Q: What does DFT (PBEsol) give for CoPd4Ni2Cu (P4mm)?
A: The wavenumber of the lowest-lying optical phonon at the Brillouin zone centre (negative if imaginary) is 68.97 cm^-1.